DFT results

compound, symmetry, system, functional, remark, result
WNbP2Cl2, P-6m2, on the lattice of WCrP2Cl2, GGA-PBE, -, density of states N(E) averaged over approximately EF ± 0.2 eV 0.518 states/eV per atom
tetragonal LiLaAg2, P4/mmm, -0.8% uniaxial strain along [110], PW91, -, density of states N(E) averaged over approximately EF ± 0.2 eV 0.674 states/eV per atom; mean carrier speed at the Fermi energy 5.157 10⁵ m/s; ΔE vs. the undeformed cell 0.198 meV atom⁻¹; uniaxial stress σ (positive in tension) -0.197 GPa
rock-salt SnAs, Fm-3m, -, r²SCAN, doubtful, density of states N(E) averaged over approximately EF ± 0.2 eV 0.318 states/eV per atom
RuIrGeSi, P4mm, +0.5% biaxial strain in the (001) plane, GGA-PBEsol, -, density of states N(E) averaged over approximately EF ± 0.2 eV 0.503 states/eV per atom; mean carrier speed at the Fermi energy 4.661 10⁵ m/s; ΔE vs. the undeformed cell 0.688 meV atom⁻¹; average in-plane stress (σxx + σyy)/2 (tensile > 0) 1.549 GPa
AlPN2, P-6m2, on the lattice of AlBN2, PBE+D3(BJ), -, density of states N(E) averaged over approximately EF ± 0.2 eV 0.310 states/eV per atom; mean carrier speed at the Fermi energy 7.051 10⁵ m/s
monoclinic Pt3PdGeSi3, Pm, -, revPBE, -, density of states N(E) averaged over approximately EF ± 0.2 eV 0.255 states/eV per atom
tetragonal SrRh2P2, I4/mmm, -, MS2, -, density of states N(E) averaged over approximately EF ± 0.2 eV 0.439 states/eV per atom
tetragonal ordered Hf0.8Zr0.2C, I4/mmm, -, WC, -, density of states N(E) averaged over approximately EF ± 0.2 eV 0.137 states/eV per atom
tetragonal In2AsN, P-4m2, -3% biaxial strain in the (001) plane, r²SCAN+rVV10, -, density of states N(E) averaged over approximately EF ± 0.2 eV 0.162 states/eV per atom; mean carrier speed at the Fermi energy 3.323 10⁵ m/s; ΔE vs. the undeformed cell 11.75 meV atom⁻¹; average in-plane stress (σxx + σyy)/2 (tensile > 0) -2.960 GPa
YPb3, Pm-3m, -, WC, -, density of states N(E) averaged over approximately EF ± 0.2 eV 0.588 states/eV per atom
monoclinic ZrVMoSi6, P2, -, GGA-PBE, -, density of states N(E) averaged over approximately EF ± 0.2 eV 0.369 states/eV per atom
B2 AuZn, Pm-3m, -, r²SCAN, -, density of states N(E) averaged over approximately EF ± 0.2 eV 0.223 states/eV per atom; mean carrier speed at the Fermi energy 15.49 10⁵ m/s
Nb3W4, Cm, +1.5% shear strain between [010] and [001], optB88-vdW, doubtful: the differences between the cells may be largely numerical noise or rounding, density of states N(E) averaged over approximately EF ± 0.2 eV 0.528 states/eV per atom
orthorhombic NbReB, Fmmm, -, GGA-PBEsol, -, density of states N(E) averaged over approximately EF ± 0.2 eV 0.672 states/eV per atom
PbSnZnS3, I4mm, -, GGA-PBEsol, doubtful, density of states N(E) averaged over approximately EF ± 0.2 eV 0.061 states/eV per atom
orthorhombic ordered PbGe0.5Si0.5, C222, -, DFT-LDA, -, density of states N(E) averaged over approximately EF ± 0.2 eV 0.484 states/eV per atom; mean carrier speed at the Fermi energy 10.49 10⁵ m/s